Computed values

* hexagonal La2O3 (P-3m1), interstitial P: r2SCAN (remark: the guest may have taken a host atom's site; this charge state isn't settled) shortest P–La bond length, q = -3 2.75 Å
* removal of one neutral bromine atom from CH3Br⁺ in vacuum to leave CH3⁺: ωB97M-V//ωB97X-D3(BJ) (remark: not checked against measurements) dissociation energy (T = 0 K) 2.35 eV
* Si(100)-(2×1), with one H on each dimer atom, O atom (in C6H15O3Si; bonded to C and Si; one of 3 alike) of the adsorbed product of the step Si-H* + Si(OEt)4 → Si-Si(OEt)3* + EtOH, coverage 0.85 per nm²: PBEsol ΔSCF on r²SCAN+rVV10 geometries (remark: its lab check passed, but had no case like this; the product may have lower forms) O 1s core-electron binding energy (CEBE) from the adsorbate-free substrate's vacuum level on a scale anchored to one measured line 536.63 eV
* N2 on fluorinated monoclinic HfO2(-111) with 18.3 F/nm², not dissociated, surface concentration 0.76E14 cm-2: RPBE-D3//r²SCAN+rVV10 (remark: not checked against measurements; the surface is metastable, as it has a lower form) Ead (negative values indicate attraction to the surface) -0.05 eV
* Ti substituting for one Mo atom 4.0 Å beneath the stepped Mo(321) surface: rev-vdW-DF2 (remark: this method missed its lab check on pure metals) substitutional energy of Ti at the Mo site (μ_Ti and μ_Mo from the pure solids) -0.85 eV
* SiF3CH3* dissociation to CH3* + SiF3* over the Ru/Si-terminated CsCl-type RuSi(110) slab: harmonic transition-state theory on RPBE//rev-vdW-DF2 (remark: DFT didn't follow the whole path; the reactant is unbound in this method, so this means little) log10(k1/s⁻¹), forward step, T = 200 °C -7.4, log10(k1/s⁻¹), forward step, T = 300 °C -4.2, log10(k1/s⁻¹), forward step, T = 400 °C -2.0
* slab model of the orthorhombic Pca21 Hf0.5Zr0.5O2 (010) surface (free-standing, 2 cation layers), both faces modified, each with 2 × (2 F replacing one O) per 27 Å² cell, Hf and Zr occupying alternate planes, polar along c: PBEsol on r²SCAN+rVV10 geometries (remark: not checked against measurements; it may have no barrier to the lower form; rough, as the bare film leaves this phase; only metastable) total-energy change per oxygen atom of the bare film replaced by 2 F, with uptake of HF and release of H2O (exothermic if negative) -2.024 eV
* Ti atom inserted into amorphous WN, initially placed in the largest voids and relaxed, averaged over sites: RPBE on r²SCAN geometries (remark: not checked against measurements; a learned potential made the glass) insertion energy relative to bulk Ti -1.93 eV
* Si•(O₂Si) dangling bond near the Si(110)/SiO2 boundary, 1.4 Å into the amorphous SiO2 from interface 1, total charge -1, reaction: Si-H + H in a bond of the channel → bare Si + H2: HISS + transition-state theory with a kT/h prefactor (remark: one path at one site in one model; the bonds that change differ from those named; the same calculation in HSE06 missed its lab check) log10 of the zero-point-energy-corrected forward reaction frequency in Hz (s⁻¹) at 125 °C -10.5, log10 of the zero-point-energy-corrected forward reaction frequency in Hz (s⁻¹) at 400 °C -0.7
* the gas-phase reaction In(iBu)Cl2 → InCl2 + iBu: ωB97M-V//PBE0-D3(BJ) (remark: not checked against measurements) bond dissociation enthalpy (BDE) at 298 K 259.5 kJ mol⁻¹, G(products) − G(reactants) at 298 K and 1 bar 203 kJ mol⁻¹, G(products) − G(reactants) at 500 K and 1 bar 162 kJ mol⁻¹, G(products) − G(reactants) at 700 K and 1 bar 121 kJ mol⁻¹
* gas-phase reaction MoO2(iPr-amd)2 → MoO(iPr-amd)2 + O, iPr-amd: N,N'-diisopropylacetamidinato: ωB97M-V//PBE0-D3(BJ) (remark: not checked against measurements; the functionals disagree widely) bond dissociation enthalpy (BDE) at 298 K 497.0 kJ mol⁻¹, G(products) − G(reactants) at 298 K and 1 bar 454 kJ mol⁻¹, G(products) − G(reactants) at 500 K and 1 bar 424 kJ mol⁻¹, G(products) − G(reactants) at 700 K and 1 bar 393 kJ mol⁻¹
* structurally rearranged OH-functionalized amorphous InGaZnO4 that has adsorbed 1.7 HCl molecules per square nanometer, periodic surface cell, 1.16 nm² in area: HSE06//r²SCAN+rVV10 (remark: a rebuilt layer, which a real surface needn't reach; one patch of a glass that a learned potential made) valence band maximum of the slab's upper half relative to vacuum -7.83 eV, LUMO energy of the top half of the slab with respect to the vacuum level -4.33 eV
* second intermediate formed during Si–N scission of Si(NH2)2F-NHSiH3 (Si3N4 cluster model) by aqueous H3PO4, no further explicit waters, etchant at 1 mol/L, associative path; at this point: adduct: ωB97M-V/SMD//B3LYP-D4 WBI(Si–N_leaving) 0.47, charge of the central Si in Knizia's intrinsic atomic orbital scheme 1.84 e, intrinsic atomic orbital (IAO) charge of the departing nitrogen -0.94 e, WBI(Si–O, new bond) 0.65
* wurtzite GaN (P63mc), P on N's site next to interstitial F, charge 0, spin 1/2, about Cs symmetry, nucleus: Ga with 3 N at 1.91 to 1.93 Å and 1 P at 2.27 Å, 2.27 Å from the atom with the most spin: DD-PBE0 on HSE06 geometries (remark: this charge is never the stable one) CQ(⁶⁹Ga) 35.1 MHz, ∫(ρ↑ − ρ↓) dV over the atom's Voronoi cell 0.119 electrons
* NRe3 (P-6m2, hexagonal): PBEsol + Boltzmann transport (remark: the same calculation in r2SCAN missed its lab check) a-axis electron mean free path at 295 K, ρλ/ρph 6.58 nm, phonon-limited electron mean free path at 295 K along the c axis, calculated as ρλ divided by the phonon-limited resistivity 6.34 nm, current-weighted electron mean free path along the a axis at 295 K 7.16 nm, current-weighted electron mean free path along the c axis at 295 K 6.61 nm
* bare W(110), reaction [C4H11O3Si]H* + HfCl4 → [C4H11O3Si]HfCl3* + HCl at a full inhibitor layer of butyltrihydroxysilane (bound by Si(nBu)(OH)3 → SiC4H11O3* + ½ H2; 5.4 per nm²), 1.48 nm² cell: rev-vdW-DF2//r²SCAN+rVV10 (remark: not checked against measurements; from a constrained structure, not a true saddle) ΔETS (vs. separated reactants) 1.59 eV, barrier height measured from the adsorbed state 1.93 eV